Calculated properties

According to G₀W₀@r²SCAN (with r²SCAN's spin-orbit coupling added), LaZrO2N (Pnma) has a calculated minimum direct band gap (G0W0+SOC) of 3.05 eV and a calculated E$_g$,dir − E$_g$ (G0W0+SOC) of 0.00 eV.

At the G₀W₀@r²SCAN (with r²SCAN's spin-orbit coupling added) level, NaAsTe$_2$ (Cc, #9) shows a calculated minimum direct band gap (G0W0+SOC) of 1.42 eV and a calculated E$_g$,dir − E$_g$ (G0W0+SOC) of 0.36 eV.

At the G₀W₀@r²SCAN (with r²SCAN's spin-orbit coupling added) level, Zn$_2$SeCl$_2$ (P$\bar{4}$m2, #115) shows a calculated minimum direct band gap (G0W0+SOC) of 3.89 eV and a calculated E$_g$,dir − E$_g$ (G0W0+SOC) of 0.00 eV.

According to G₀W₀@r²SCAN (with r²SCAN's spin-orbit coupling added), Li4CdP2 (Pmm2) has a calculated minimum direct band gap (G0W0+SOC) of 2.30 eV and a calculated E$_g$,dir − E$_g$ (G0W0+SOC) of 0.10 eV.

At the G₀W₀@r²SCAN (with r²SCAN's spin-orbit coupling added) level, Na2LiRhH6 (P-3m1) shows a calculated minimum direct band gap (G0W0+SOC) of 5.23 eV and a calculated E$_g$,dir − E$_g$ (G0W0+SOC) of 0.04 eV.

According to G₀W₀@r²SCAN (with r²SCAN's spin-orbit coupling added), rhombohedral RbGeBr$_3$ (R3m, #160) has a calculated minimum direct band gap (G0W0+SOC) of 2.69 eV and a calculated E$_g$,dir − E$_g$ (G0W0+SOC) of 0.00 eV.

At the G₀W₀@r²SCAN (with r²SCAN's spin-orbit coupling added) level, RbBr2F (P4/mmm) shows a calculated minimum direct band gap (G0W0+SOC) of 4.29 eV and a calculated E$_g$,dir − E$_g$ (G0W0+SOC) of 0.00 eV.

At the G₀W₀@r²SCAN (with r²SCAN's spin-orbit coupling added) level, Cs$_2$I$_5$Br (Cm, #8) shows a calculated minimum direct band gap (G0W0+SOC) of 3.11 eV and a calculated E$_g$,dir − E$_g$ (G0W0+SOC) of 0.02 eV.

At the G₀W₀@r²SCAN (with r²SCAN's spin-orbit coupling added) level, SrSnN$_2$ (R$\bar{3}$m, #166) shows a calculated minimum direct band gap (G0W0+SOC) of 2.08 eV and a calculated E$_g$,dir − E$_g$ (G0W0+SOC) of 0.00 eV.

According to G₀W₀@r²SCAN (with r²SCAN's spin-orbit coupling added), AsSeI (P21/c) has a calculated minimum direct band gap (G0W0+SOC) of 2.24 eV and a calculated E$_g$,dir − E$_g$ (G0W0+SOC) of 0.05 eV.

At the G₀W₀@r²SCAN (with r²SCAN's spin-orbit coupling added) level, RbIrPbH$_6$ (P3m1, #156) shows a calculated minimum direct band gap (G0W0+SOC) of 3.40 eV and a calculated E$_g$,dir − E$_g$ (G0W0+SOC) of 0.23 eV.

At the G₀W₀@r²SCAN (with r²SCAN's spin-orbit coupling added) level, TlTaCl6 (C2/c) shows a calculated minimum direct band gap (G0W0+SOC) of 4.65 eV and a calculated E$_g$,dir − E$_g$ (G0W0+SOC) of 0.00 eV.

According to G₀W₀@r²SCAN (with r²SCAN's spin-orbit coupling added), LiPbBiF$_8$ (I$\bar{4}$, #82) has a calculated minimum direct band gap (G0W0+SOC) of 5.16 eV and a calculated E$_g$,dir − E$_g$ (G0W0+SOC) of 0.00 eV.

According to G₀W₀@r²SCAN (with r²SCAN's spin-orbit coupling added), Na$_2$SnSb$_2$ (I$\bar{4}$2d, #122) has a calculated minimum direct band gap (G0W0+SOC) of 1.11 eV and a calculated E$_g$,dir − E$_g$ (G0W0+SOC) of 0.00 eV.

According to G₀W₀@r²SCAN (with r²SCAN's spin-orbit coupling added), Ca$_2$Sn$_2$S$_3$I$_2$ (P$\bar{3}$m1, #164) has a calculated minimum direct band gap (G0W0+SOC) of 1.50 eV and a calculated E$_g$,dir − E$_g$ (G0W0+SOC) of 0.00 eV.

At the G₀W₀@r²SCAN (with r²SCAN's spin-orbit coupling added) level, Tl$_3$AsO$_4$ (P6$_3$, #173) shows a calculated minimum direct band gap (G0W0+SOC) of 4.36 eV and a calculated E$_g$,dir − E$_g$ (G0W0+SOC) of 0.21 eV.

At the G₀W₀@r²SCAN (with r²SCAN's spin-orbit coupling added) level, SnBrF (P4/nmm, #129) shows a calculated minimum direct band gap (G0W0+SOC) of 3.56 eV and a calculated E$_g$,dir − E$_g$ (G0W0+SOC) of 0.25 eV.

At the G₀W₀@r²SCAN (with r²SCAN's spin-orbit coupling added) level, Cs$_2$BiH (Cmcm, #63) shows a calculated minimum direct band gap (G0W0+SOC) of 1.31 eV and a calculated E$_g$,dir − E$_g$ (G0W0+SOC) of 0.00 eV.

According to G₀W₀@r²SCAN (with r²SCAN's spin-orbit coupling added), LuBi2O4I (P4/mmm) has a calculated minimum direct band gap (G0W0+SOC) of 2.58 eV and a calculated E$_g$,dir − E$_g$ (G0W0+SOC) of 0.32 eV.

According to G₀W₀@r²SCAN (with r²SCAN's spin-orbit coupling added), SrAgTeF (P4/nmm) has a calculated minimum direct band gap (G0W0+SOC) of 2.44 eV and a calculated E$_g$,dir − E$_g$ (G0W0+SOC) of 0.00 eV.

At the G₀W₀@r²SCAN level, InOOH-type ScO(OH) shows a calculated minimum direct band gap (G0W0+SOC) of 7.46 eV and a calculated E$_g$,dir − E$_g$ (G0W0+SOC) of 0.17 eV.

At the G₀W₀@r²SCAN (with r²SCAN's spin-orbit coupling added) level, PtSnS (R3) shows a calculated minimum direct band gap (G0W0+SOC) of 1.57 eV and a calculated E$_g$,dir − E$_g$ (G0W0+SOC) of 0.32 eV.

At the G₀W₀@r²SCAN (without spin-orbit coupling, for such light atoms) level, Li2PO2N (Cmc21) shows a calculated minimum direct band gap (G0W0+SOC) of 9.04 eV and a calculated E$_g$,dir − E$_g$ (G0W0+SOC) of 0.04 eV.

According to G₀W₀@r²SCAN (with r²SCAN's spin-orbit coupling added), InTeCl (Pnnm, #58) has a calculated minimum direct band gap (G0W0+SOC) of 2.76 eV and a calculated E$_g$,dir − E$_g$ (G0W0+SOC) of 0.00 eV.